Calculated properties

| crystal | symmetry | system | method | remark | net spin on the atom (in its Voronoi cell) [electrons] |
|---|---|---|---|---|---|
| monoclinic HfO$_2$ | P2$_1$/c | complex of a carbon-on-oxygen substitution and a magnesium-on-hafnium substitution, charge -1, spin 1/2, on the O site with 3 Hf at a mean 2.08 Å, about C1 symmetry, nucleus: Hf with 7 O at 2.03 to 2.23 Å, 3.08 Å from the atom with the most spin | PBEsol on HSE06 geometries | this charge is never the stable one | 0.016 |
| hexagonal La$_2$O$_3$ | - | complex of a germanium-on-lanthanum substitution and a nitrogen-on-oxygen substitution, charge +3, spin 1/2, on the O site with 4 La at a mean 2.39 Å, about C1 symmetry, nucleus: La with 7 O at 2.30 to 2.82 Å, 3.64 Å from the atom with the most spin | DD-PBE0 on HSE06 geometries | - | 0.004 |
| diamond cubic Si | - | complex of gold on a lattice site and indium on a lattice site, charge 0, spin 1, about C3v symmetry, nucleus: Si with 4 Si at 2.35 to 2.36 Å, 5.93 Å from the atom with the most spin, mean of 6 alike | PBEsol on HSE06 geometries | the ground state is unsure | 0.028 |
| 4H-SiC | P63mc | Ga on Si's site next to S on C's site, 4H polytype, charge 0, spin 1/2, on the hexagonal site of C and the hexagonal site of Si, about C1 symmetry, nucleus: C with 4 Si at 1.84 to 1.89 Å, 1.84 Å from the atom with the most spin | DD-PBE0 on HSE06 geometries | may not be the lowest state of this charge; the cell is far too small for this state; sensitive to the k-mesh | 0.015 |
| monoclinic ZrO2 | P21/c | Nb on Zr's site next to Sr on Zr's site, charge -2, spin 1/2, about C1 symmetry, nucleus: Nb with 7 O at 1.94 to 2.29 Å, part of the defect and with the most spin | PBEsol on HSE06 geometries | - | 0.625 |
| rutile SnO2 | P42/mnm | Mn on Sn's site, charge +1, spin 2, about C2v symmetry, nucleus: Sn with 6 O at 2.05 to 2.11 Å, 3.7 Å from the atom with the most spin, mean of 4 alike | DD-PBE0 on HSE06 geometries | - | 0.001 |
| cubic MgO | Fm$\bar{3}$m | scandium-on-magnesium substitution, charge 0, spin 1/2, about D4h symmetry, nucleus: Sc with 6 O at 2.14 to 2.21 Å, part of the defect and with the most spin | DD-PBE0 on HSE06 geometries | - | 0.761 |
| zinc-blende GaP | - | complex of a silicon-on-gallium substitution and a phosphorus monovacancy, charge +1, spin 1/2, about Cs symmetry, nucleus: Ga with 3 P at 2.38 to 2.44 Å, 3.65 Å from the atom with the most spin, mean of 2 alike | DD-PBE0 on HSE06 geometries | this charge is never the stable one | 0.085 |